Calculated properties

We ran BEEF-vdW on Cu substituting for Co in MgLaCoAl2 [P4/mmm] (1 in 8) and found that its N(E) within ~0.4 eV of EF is 0.470 states/eV per atom. When YScS3 [Cmcm] is calculated with PET-OMat-S (machine-learned potential), the Hill shear modulus is 36.37 GPa, the E_Hill is 94.94 GPa, the maximum phonon frequency at Γ (simulation cell) is 346.5 cm⁻¹, the Hill-averaged Poisson ratio is 0.305, the isotropic aggregate VP is 5.937 km/s and the speed of sound (shear waves, polycrystal) is 3.144 km/s. When D03-ordered triiron aluminide is calculated with mBEEF, the N(E) within ~0.4 eV of EF is 0.823 states/eV per atom, the degree of spin polarisation around EF is -55.84 % and the maximum spin magnetic moment on a single atom is 2.524 Bohr magnetons. As measured, Fe3Al (Fm-3m) has an ordered moment of 1.46 μB (for Fe, Fe II site, average). We ran SCAN+rVV10 on a neutral S vacancy in Yb2CdS4 [I41/amd] (28-atom cell) and found that its N(E) within ~0.4 eV of EF is 0.250 states/eV per atom. We ran PBEsol on the (11-20) surface of hcp Sn [P63/mmc] (11.8 Å film) (remark: doubtful) and found that its N(E) within ~0.2 eV of EF is 0.603 states/eV per atom. We ran PBEsol on Co8Li3ZnGe4 [I4/mmm] and found that its N(E) within ~0.4 eV of EF is 0.664 states/eV per atom, its Hill shear modulus is 85.59 GPa, its E_Hill is 213.0 GPa, its maximum phonon frequency at Γ (simulation cell) is 493.1 cm⁻¹, its enthalpy of mixing ΔH_mix from the P4/mmm end members Co2ZnGe and Co2LiGe is -30.52 meV/atom and its Hill-averaged Poisson ratio is 0.244. We ran PBEsol on a copper-on-silicon substitution in SrRhGeSi2 [I4mm] (substitution level 1/10) and found that its substitutional energy is 1.22 eV. When the (100) Na2HgSnSe4 surface [I-4] (16.8 Å thick film) is calculated with r2SCAN+D3(BJ) (remark: doubtful: it includes the strain energy of another functional's geometry), the surface formation energy is 0.34 J m-2. We ran PET-OMAD-S (machine-learned potential) on TiW6 [R-3] and found that its lowest Γ-point phonon frequency excluding acoustic modes (imaginary reported as negative) is 126.9 cm⁻¹. We ran GW (G0W0@r2SCAN) on an antimony-on-zinc substitution in AgZn2InS4 [I-42m] (substitution level 1/10) and found that its calculated width of the largest electronic gap close to EF is 1.104 eV and its calculated energy of the lowest unoccupied state relative to the highest occupied state is 0.897 eV. Experiment gives undoped Ag0.5In0.5ZnS2 (alloy) an optical gap of 1.95 eV (solid solution of ZnS and AgInS2). We ran PBEsol on a neutral Co vacancy in CoAsO4 [Pnc2] (48-atom cell) and found that its total spin moment per cell is 3 Bohr magnetons and its maximum spin magnetic moment on a single atom is 0.361 Bohr magnetons. When a bismuth-on-lead substitution (site 2 of 3) in Pb6STe5 [P-3m1] (substitution level 1/24) is calculated with r2SCAN (remark: doubtful), the substitutional energy is 1.18 eV.